glassy Ga2O3, O atom (neighbours Ga at 1.81 Å (which has 4 O), Ga at 1.92 Å (4 O), Ga at 1.94 Å (5 O); H at 2.26 Å; 2.26 Å from the defect) at an O vacancy holding one H (charge -1; as H on metal; the missing O was bonded to 3 Ga; nearest metals Ga at 1.3 Å, Ga at 1.8 Å, Ga at 2.5 Å, Ga at 3.0 Å and Ga at 3.1 Å)
functional: r2SCAN meta-GGA
remark: not checked against measurements; a learned potential made the glass; metals trap two of the electrons, and in HSE06 such forms are almost never as stable as charge +1; without the cell's charged background, about 0.2 eV higher per unit of positive charge; with the core hole its sign may differ
O 1s XPS binding energy shift (initial-state approximation) referenced to the mean of all O sites in the defect-free film: -0.42 eV
O 1s BE shift (initial state only, same atom, defective minus pristine): -0.68 eV

clean (100)-oriented TiN surface, tricarbonyl(2,3-dimethylbutadiene)ruthenium adsorbed on a full inhibitor layer of aniline (bound by aniline → C6H6N* + ½ H2; 4.5 per nm²), lateral cell area: 1.78 nm²
functional: transition-state theory on optB88-vdW//r2SCAN+rVV10
remark: not checked against measurements; its electronic state is in doubt; with estimated vibrations
decadic logarithm of the molecular desorption rate constant in s⁻¹ at 150 °C: 12.9

reaction Mo((CH3)3CN)2(N(CH3)2)2* → Mo(CH3C(CH2)(CH3)N)((CH3)3CN)(N(CH3)2)2* + H* on Mo(110) precovered with 24.0 B per nm², simulation cell of 1.75 nm² in the surface plane
functional: rev-vdW-DF2
remark: this method missed its lab check on clean surfaces' barriers; the search may have missed a lower arrangement of the layer; it binds differently on the clean surface
ΔE_TS relative to the clean surface (gas-phase reference for both): 1.51 eV

hydroxyl-covered monoclinic HfO2(-111) with OH densities of 2.3 nm⁻² (terminal) and 2.3 nm⁻² (bridging), C atom (in C3H9Si; bonded to 3 H and Si; one of 3 alike) of the adsorbed product of the step O-H* + SiMe3(NMe2) → O-SiMe3* + HNMe2, areal coverage of 0.76 per square nanometer
functional: r2SCAN ΔSCF on r2SCAN+rVV10 geometries
remark: not checked against measurements; the product may have lower forms
C 1s BE shift referenced to C attached to 3 H and one Si in TMSDMA vapor: -0.40 eV
initial-state component of the C 1s chemical shift with respect to C with one Si and 3 H neighbours in N,N-dimethyltrimethylsilylamine vapour: 0.56 eV
C 1s XPS shift, final-state part (ref. C bonded to 3 H and 1 Si in SiMe3(NMe2) gas): -0.96 eV

single Pt atom on unsupported monolayer hexagonal BN with a one-ring, six-atom pore
functional: rev-vdW-DF2 on r2SCAN+rVV10 geometries
remark: the same calculation in r2SCAN+rVV10 missed its lab check
maximum binding energy over all sites, relative to the free atom (positive = bound): 7.28 eV
energy of the lowest-energy site referenced to the adatom on the pristine sheet: -5.49 eV

oxygen vacancy with 2 neighboring O replaced by 2 N near the interface between amorphous SiO2 and amorphous InGaZnO4 (model 2), a-InGaZnO4 side of interface 1, d = 6.6 Å
functional: HSE06 hybrid DFT
remark: one site in one model
total spin moment in charge state +4: 0.00 μ_B

coherent epitaxial Au film on Al(110)
functional: RPBE
remark: the same calculation in r2SCAN+rVV10 missed its lab check on wetting
energy cost per film atom of growing monolayer 1 from strain-free bulk metal (negative when wetting is favoured): -0.84 eV
layer 2 addition energy per atom, relative to the equilibrium bulk metal: 0.13 eV
layer 3 addition energy per atom, relative to the equilibrium bulk metal: 0.02 eV
Δγ = (E_ML/sub − E_sub − N E_bulk)/A: -1.15 J/m²
energy released per atom on forming the first monolayer from free gas-phase atoms (positive if exothermic): 3.30 eV
subsurface burial energy of the first monolayer, per atom (negative if burial is favored): 0.29 eV

reaction Sc(acac)* + H* → Sc* + Hacac* on Sc/Si-terminated ScSi(010) (axes c < a < b), Hacac: acetylacetone (enol), acac: acetylacetonate
functional: r2SCAN+rVV10//rev-vdW-DF2
remark: this method puts whole depositions too far uphill; the program warned about an electronic state
reaction energy with each species adsorbed separately: 3.24 eV

α-cristobalite SiO2(101) with 4.9 single silanols per nm², etch step (*O)3Si(OH) + HCOOH(g) → (*O)2Si(OCHO)(OH) + *OH (HCOOH breaking the Si-O back bond), 1.63 nm² cell
functional: RPBE//r2SCAN+rVV10
remark: not checked against measurements
ΔE_ads prior to reaction (< 0 when bound): -0.37 eV
energy of reaction (infinitely separated reactants to product): 1.58 eV
relative energy of the product at the best site found (separated reactants as zero): 0.49 eV

L12 scandium trialuminide, Be dopant on a Sc site (BeSc)
functional: GGA-PBEsol
remark: not checked against measurements
lowest eigenvalue of the elastic dipole tensor (positive for lattice expansion): -2.6 eV
P_2, elastic dipole tensor eigenvalue with P_1 ≤ P_2 ≤ P_3 (positive for expansion): -2.6 eV
highest principal component of the elastic dipole tensor, P_max (positive for expansion of the host): -1.7 eV

gallium antimonide (F-43m, No. 216), Si_Ga at the ISF on the (111) plane, defect charge of +1
functional: PBEsol on r2SCAN geometries
remark: not checked against measurements
dopant segregation energy at the site closest to the fault plane, taken from the side of the polar fault with the lower dopant energy, negative values meaning segregation is favored: -0.011 eV

bilayer HfS2 stacked AbC AcB with one layer rotated in plane by 180°, ε_biaxial = +4%, registry given bottom first, anions in caps
functional: r2SCAN+rVV10
remark: not checked against measurements
spacing of the atomic planes bounding the van der Waals gap: 3.096 Å
electrostatic potential jump from the vacuum below to the vacuum above: -4.6 mV
rigid-layer shear (C) mode frequency: 13.6 1/cm
interlayer breathing frequency ω_LB in the rigid-layer model: 30.1 1/cm
mean on-site electrostatic potential of the top layer with respect to that of the bottom layer: -8.2 mV
net number of electrons transferred per unit area from the lower layer to the upper layer: 0.01 ×10¹² cm⁻²

Pb2ZrTiO6 (R3m), interstitial As
functional: HSE06 hybrid DFT
remark: a lower state may be missing; an unsure finite-size correction; the host's gap is unsure; this method missed its lab check
(5+/3+) thermodynamic transition level above the valence band edge: 1.87 eV
(5+/3+) thermodynamic transition level below the conduction band edge: 2.06 eV

tetragonal barium titanate (P4mm, No. 99), Ru dopant on a Ba site (RuBa)
functional: HSE06 hybrid DFT
remark: the perfect host is probably unstable at 0 K; less sure for a partly filled d or f shell; the host's gap is unsure
(0/−) thermodynamic transition level above the valence band edge: 2.82 eV
(0/−) thermodynamic transition level below the conduction band edge: 0.55 eV

wurtzite GaN (P63mc), interstitial H, charge +1, C3v symmetry, local vibrational mode: the highest of 2, mainly a stretch of N-H
functional: PBEsol at r2SCAN's lattice
ω_harm: 3458 1/cm

fcc Rh(111)/hcp Ti(0001)/fcc Rh(111) junction with 4 atomic layers of Ti, layers given from bottom to top, coincidence supercell of 16:13:16 surface cells, strain ≤ 1%, close-packed directions rotated by 14° then 14° from one crystal to the next, both leads in the same orientation
functional: LAK + Landauer transport
remark: the same calculation in r2SCAN missed its lab check on sharp joins of pure metals; an idealized interface
RA: 2.81 fΩ m²
average electron reflection coefficient: 86.2 %
Landauer conductance per unit area: 0.3074 ×10¹⁵ S/m²

hexagonal boron nitride, N vacancy (VN), at the measured lattice, charge 0, spin 1/2, about Cs symmetry, nucleus: N with 3 B at 1.43 to 1.46 Å, 3.78 Å from the atom with the most spin, mean of 2 alike
functional: r2SCAN on HSE06 geometries
remark: in a test radical the isotropic part was over 25% off the all-electron value
isotropic ¹⁴N hfcc: 4.06 MHz
axial part b of the ¹⁴N hyperfine interaction (A∥ = a_iso + 2b): 0.88 MHz

adsorbed WCl3 on Si-terminated tetragonal WSi2(112)
functional: rev-vdW-DF2
shortest W–Si bond length between adsorbate and surface: 2.46 Å
shortest bond between an W atom of the adsorbate and an W atom of the surface: 3.15 Å
shortest Cl–Si bond length between adsorbate and surface: 2.19 Å
r_max(W–Cl), adsorbate-internal bonds: 2.73 Å

cleavage of a bond to I in SiIN(C(CH3)(NCH3))(CH3)* forming SiN(C(CH3)(NCH3))(CH3)* and I* on CoSi(100) terminated by a mixed Co/Si layer
functional: optB88-vdW//rev-vdW-DF2
remark: not checked against measurements; an adsorbate has partly split; close to its periodic image, so may depend on the cell's size
reaction energy with each species adsorbed separately: 0.18 eV

titanium monosilicide (Pnma, No. 62), one C atom captured by the Si monovacancy, C with 7 Ti and 2 Si neighbors
functional: r2SCAN meta-GGA
d_min(C-Ti): 2.34 Å
d_min(C-Si): 2.35 Å
off-centre distance of carbon from the closest ideal silicon site (vacated): 0.08 Å

Al0.25Ga0.75As/GaAs(001) with the Al0.25Ga0.75As coherently strained to the substrate, mean line of the regular As atoms inside the GaAs in a stack
functional: r2SCAN ΔSCF on HSE06 geometries
remark: one small model of the interface; the alloy is an ordered stand-in
As 3d binding-energy shift from gaseous AsH3, with the solid referenced to the VBM of GaAs and the gas to the vacuum level: -8.27 eV

a-Ta2O5 (4.7 OH/nm²), reaction OH* + BuPO3H2 → O2P(OH)Bu* + H2O (BuPO3H2 = butylphosphonic acid), lateral cell area: 1.27 nm²
functional: optB88-vdW//r2SCAN+rVV10
remark: r2SCAN+rVV10 missed its lab check on barriers; a higher saddle may lie on the way; a lower path may exist; one patch of a glass that a learned potential made; the slab has a lower form
energy barrier with respect to the adsorbed state: 0.11 eV
ΔE‡ relative to the separated reactants: -2.14 eV

low-density amorphous InGaZnO4 (4.75 g/cm³), Ga atom (neighbours O at 1.82, 1.83, 1.86 and 1.92 Å; nearest metal In at 2.97 Å; 4.2 Å from the defect) at an O vacancy (charge +1; the missing O was bonded to 1 In, 1 Ga and 1 Zn; nearest metals In at 1.7 Å, Zn at 1.9 Å, Ga at 2.7 Å, Zn at 2.9 Å and Zn at 3.6 Å)
functional: r2SCAN meta-GGA
remark: a learned potential made the glass; this form is never the stable one in HSE06
s contribution to the local spin moment in the PAW sphere: 0.004 electrons
n_p↑ − n_p↓ within the atomic PAW sphere: 0.004 electrons
d contribution to the atomic spin moment inside the PAW sphere: 0.001 electrons

gas-phase DEA reaction AsClBr2 + e⁻ → AsClBr⁻ + Br
functional: r2SCAN-D4//ωB97X-D3(BJ)
remark: not checked against measurements; a ground state's spin is unsure
minimum energy thermochemically required for the reaction at 0 K: 0.93 eV

Cu-doped Ru(0001)/bcc Ta(110) coincidence interface, area per solute 0.76 nm², surface cell ratio 6:5, relative rotation 19.5°, residual Ta strain 0.2% / -1.8%
functional: r2SCAN meta-GGA
remark: not checked against measurements; an idealized interface, with no sites tried inside the Ta; the conductor would break within itself first
FS segregation energy on the Ta side of the fracture (reference: substitutional solute in bulk Ru, negative = bound): -0.98 eV

Ir(CH2CHCH)(CO)3* fragmentation step giving Ir(CO)3* + CH2CHCH* on an Ir(111) slab
functional: rev-vdW-DF2
remark: this method missed its lab check; the top lies below the separated reactants or products
reaction barrier measured from the adsorbed reactant: -0.01 eV

gas-phase reaction Si(CH3)3(NHSi(CH3)3) + Si(OH)(CH3)(OSiH3)2 → Si(CH3)(OSiH3)2(OSi(CH3)3) + Si(CH3)3(NH2), second reactant: a molecular model of a silanol beside a methyl; surface modeled: a low-k organosilicate
functional: PBE0-D3(BJ)//ωB97X-D3(BJ)
remark: not checked against measurements
H(products) − H(reactants) at 298 K: -58.8 kJ mol⁻¹

Ta(NH3)Cl3* → TaCl3* + NH3* on the N-terminated ε-TaN(10-11) surface
functional: RPBE//rev-vdW-DF2
remark: this method puts whole depositions too far uphill
reaction energy with each species adsorbed separately: -0.66 eV

two layers of pseudomorphic Rh on Ru(0001)
functional: RPBE
remark: the added element's arrangement is assumed
E_vac − E_F: 5.06 eV

Si-N bond breaking by H2O (aqueous, Si3N4 cluster model Si(NHSiH3)(NH2)2-NHSiH3), associative pathway in pure water, 3 extra explicit H2O
functional: ωB97M-V/SMD//B3LYP-D4
remark: this method missed its lab check
E_elec(RC) rel. to isolated reactants: -36.2 kJ mol⁻¹
relative electronic energy of TS1 (Si–O bond forming, separated reactants = 0): 30.5 kJ mol⁻¹
electronic energy change from the separated reactants to the first intermediate (adduct): -68.4 kJ mol⁻¹
ΔE_elec of the H-transfer transition state TS2 vs. separated reactants: -13.8 kJ mol⁻¹
E_el(INT2, adduct) − E_el(separated reactants): -23.6 kJ mol⁻¹
electronic energy of the third saddle point (H transfer) relative to the separated-reactant limit: -18.3 kJ mol⁻¹

thiophene adsorbed on bare Co(0001), intact molecule, surface coverage 1.19 nm^-2
functional: r2SCAN+rVV10
remark: this method missed its lab check; at best metastable, as a reacted form is lower in r2SCAN+rVV10
binding energy to the surface (negative if bound): -1.76 eV

gas-phase dissociative electron attachment e⁻ + α-terpinene → C9H13 (SMILES C[CH]C1=CC=C(C)CC1) + CH3⁻, parent molecule: 1-isopropyl-4-methyl-1,3-cyclohexadiene
functional: r2SCAN-D4//ωB97X-D3(BJ)
remark: not checked against measurements
minimum energy thermochemically required for the reaction at 0 K: 2.48 eV